First-principles data

caesium tribromide in Pnma, conduction-band electrons; HSE06 + SOC (remark: The electrons are so heavy that they may hop rather than move in bands, which the calculation assumes); Seebeck coefficient (1e+18 cm⁻³ doping, 600 K) -786 μV K⁻¹; Seebeck coefficient (1e+19 cm⁻³ doping, 600 K) -587 μV K⁻¹; Seebeck coefficient (1e+20 cm⁻³ doping, 600 K) -389 μV K⁻¹; Seebeck coefficient (1e+21 cm⁻³ doping, 600 K) -188 μV K⁻¹
B1 Cs3 P2 in C2/c, hole transport; HSE06 + SOC; Seebeck coefficient (1e+18 cm⁻³ doping, 600 K) 780 μV K⁻¹; Seebeck coefficient (1e+19 cm⁻³ doping, 600 K) 582 μV K⁻¹; Seebeck coefficient (1e+20 cm⁻³ doping, 600 K) 384 μV K⁻¹; Seebeck coefficient (1e+21 cm⁻³ doping, 600 K) 187 μV K⁻¹
beta-tridymite SiO2 in P63/mmc, electrons; r2SCAN + SOC; Seebeck coefficient (1e+18 cm⁻³ doping, 600 K) -522 μV K⁻¹; Seebeck coefficient (1e+19 cm⁻³ doping, 600 K) -325 μV K⁻¹; Seebeck coefficient (1e+20 cm⁻³ doping, 600 K) -143 μV K⁻¹
bismuth diselenide in C2/m, hole transport; HSE06 + SOC; Seebeck coefficient (1e+18 cm⁻³ doping, 600 K) 551 μV K⁻¹; Seebeck coefficient (1e+19 cm⁻³ doping, 600 K) 357 μV K⁻¹; Seebeck coefficient (1e+20 cm⁻³ doping, 600 K) 184 μV K⁻¹; Seebeck coefficient (1e+21 cm⁻³ doping, 600 K) 80 μV K⁻¹
SrGa2Se2S2 in Cccm, electrons; HSE06 + SOC; Seebeck coefficient (1e+18 cm⁻³ doping, 600 K) -504 μV K⁻¹; Seebeck coefficient (1e+19 cm⁻³ doping, 600 K) -312 μV K⁻¹; Seebeck coefficient (1e+20 cm⁻³ doping, 600 K) -158 μV K⁻¹; Seebeck coefficient (1e+21 cm⁻³ doping, 600 K) -60 μV K⁻¹
zirconium triselenide in P2$_1$/m, conduction-band electrons; r2SCAN + SOC (remark: The undoped crystal's own electrons and holes change the coefficient by 10 μV/K or more up to 10¹⁸ per cm³ at 600 K and up to 10¹⁹ at 900 K, and the second set's often at heavier doping and lower temperature too. Those values hang on the gap, and on giving electrons and holes the same relaxation time. r2SCAN usually makes a gap too narrow. HSE06 gives these bands a gap of 0.93 eV); Seebeck coefficient (1e+18 cm⁻³ doping, 600 K) -499 μV K⁻¹; Seebeck coefficient (1e+19 cm⁻³ doping, 600 K) -448 μV K⁻¹; Seebeck coefficient (1e+20 cm⁻³ doping, 600 K) -255 μV K⁻¹; Seebeck coefficient (1e+21 cm⁻³ doping, 600 K) -95 μV K⁻¹
Ga1 Mg1 Y1 in P$\bar{6}$2m, hole transport; HSE06 + SOC; Seebeck coefficient (1e+18 cm⁻³ doping, 600 K) -22 μV K⁻¹; Seebeck coefficient (1e+19 cm⁻³ doping, 600 K) -22 μV K⁻¹; Seebeck coefficient (1e+20 cm⁻³ doping, 600 K) -20 μV K⁻¹; Seebeck coefficient (1e+21 cm⁻³ doping, 600 K) 39 μV K⁻¹
Bi2 Ge3 Se6 in R3m, conduction-band electrons; r2SCAN + SOC (remark: The undoped crystal's own electrons and holes change the coefficient by 10 μV/K or more up to 10²¹ per cm³ at 300 K, up to 10²¹ at 600 K and up to 10²¹ at 900 K, and the second set's often at heavier doping and lower temperature too. Those values hang on the overlap, and on giving electrons and holes the same relaxation time. r2SCAN can close a real gap. HSE06 gives these bands no gap); Seebeck coefficient (1e+18 cm⁻³ doping, 600 K) -7 μV K⁻¹; Seebeck coefficient (1e+19 cm⁻³ doping, 600 K) -7 μV K⁻¹; Seebeck coefficient (1e+20 cm⁻³ doping, 600 K) -7 μV K⁻¹; Seebeck coefficient (1e+21 cm⁻³ doping, 600 K) -14 μV K⁻¹